Computed values

MnInF₃ [Ama2, orthorhombic] | HSEsol (remark: not the ground state) | me* 0.57 m₀